Q: What does SevenNet-0 (machine-learned potential) give for barium hafnium ruthenium oxide (Ba2HfRuO6) [P4/mmm] (+0.8% (001) biaxial strain) (remark: not the ground state)?
A: The total energy per atom referenced to zero strain is 1.549 meV per atom and the mean in-plane stress σ$_{∥}$ (positive = tensile) is 2.167 GPa.

Q: What does r²SCAN give for Ti2N2FBr [Pmm2] (remark: doubtful)?
A: The hole effective mass (harmonic mean over directions) is 0.351 m₀.

Q: What does GGA-PBE give for fcc Pt?
A: The aggregate shear-wave velocity V$_{S}$ is 1.616 km/s and the Debye temperature from elastic constants is 218.2 K.
Experimentally, it has a transverse speed of sound of 1730 m/s (293 K) and a Debye temperature of 230 K (moderate-temperature value).

Task: estimate the r2SCAN+rVV10 result for NbMoN$_{2}$ [P-3m1] (-2% isotropic strain within the (0001) plane).
Answer: density of states N(E) averaged over approximately E$_{F}$ ± 0.2 eV 0.379 states/eV per atom and Fermi-surface average of v$_{F}$ 6.276 10⁵ m/s

Q: What does GGA-PBEsol give for Y$_{3}$ScIn$_{2}$N$_{6}$ [Pmmm] (+2% isotropic strain within the (001) plane)?
A: The V/N is 13.7 Å^3/atom.

Task: estimate the r2SCAN+rVV10 result for SbNbP2I2 [P-6m2].
Answer: density of states N(E) averaged over approximately E$_{F}$ ± 0.2 eV 0.601 states/eV per atom

Task: estimate the PBE+D3(BJ) result for HfZrS2TeSe [Pm] (-3.6% biaxial strain in the (001) plane).
Answer: V/N 23.3 Å^3/atom

Task: estimate the GGA-PBEsol result for TaNbAsP [Imm2] (-1.2% isotropic strain within the (010) plane).
Answer: V/N 16.1 Å^3/atom

Task: estimate the SCAN result for beta-NaS [P63/mmc].
Answer: hole effective mass (harmonic mean over directions) 1.022 m₀

Q: What does GW (G0W0 from PBE) give for Ca$_{3}$AsSb [Pm-3m] (under uniaxial strain of -2.4% in the [110] direction)?
A: The computed E$_{gap}$ is 0.91 eV.

Task: estimate the vdW-DF-cx result for 1T-PtSe$_{2}$ (at 2 gigapascals) (remark: without LO-TO splitting).
Answer: top zone-centre optical mode 222 cm^-1

Task: estimate the GFN1-xTB (tight binding) result for Ga$_{3}$AlP$_{2}$As$_{2}$ [Cm] (under uniaxial strain of +0.75% in the [001] direction).
Answer: total energy per atom referenced to zero strain 0.327 meV per atom and uniaxial tensile stress (negative in compression) 0.630 GPa

Q: What does GGA-PBEsol give for Mn$_{6}$SnBi [P-6m2]?
A: The computed E$_{gap}$ is 0.00 eV.

Q: What does GGA-PBE give for Li$_{2}$InPb [Fm-3m]?
A: The bulk elastic modulus is 33 GPa.

Task: estimate the LDA result for CuVP$_{2}$S$_{6}$ [C2].
Answer: ΔE$_{f}$ -0.52 eV per atom

Q: What does PET-MAD-S 1.6 (machine-learned potential) give for Ga4As2N3Sb3 [Cm]?
A: The minimum optical phonon frequency ω$_{min}$ at the Γ point (imaginary modes negative) is -41.71 cm^-1.